How well do first-principles methods describe TbB12 (Fm-3m)?

### Debye temperature
| source | value | notes |
|---|---|---|
| r2SCAN meta-GGA | 1113 K | calculated |
| lab | 810 K | diffraction, x-ray |

### Density
| source | value | notes |
|---|---|---|
| r2SCAN meta-GGA | 4.55 g/cm³ | calculated |
| DFT (PBEsol) | 4.654 g/cm³ | calculated |
| lab | 4.538 g/cm³ | UB12 type |

### Lattice constant a
| source | value | notes |
|---|---|---|
| DFT (PBEsol) | 7.441 Å | calculated |
| lab | 7.504 Å | cubic |
| lab | 7.505 Å | UB12 type |
| lab | 7.509 Å | UB12 type, X-ray powder diffraction |

### Band gap
| source | value | notes |
|---|---|---|
| PBEsol+SOC | 0.00 eV | calculated |
| r2SCAN-L | 0.00 eV | calculated |
| HSE06 hybrid DFT | 0.00 eV | calculated |
| r2SCAN meta-GGA | 0.00 eV | calculated |
| HISS | 0.00 eV | calculated |
| LDA+U | 0.00 eV | calculated |
| DFT (PBEsol) | 0.00 eV | calculated |
| lab | 0 eV | UB12 type, metallic, no gap |

### Thermal expansion at 300 K
| source | value | notes |
|---|---|---|
| r2SCAN meta-GGA | 4.1 10⁻⁶/K | calculated |
| r2SCAN, quasi-harmonic to first order | 4 10⁻⁶/K | calculated |
| lab | 3.2 10⁻⁶/K | - |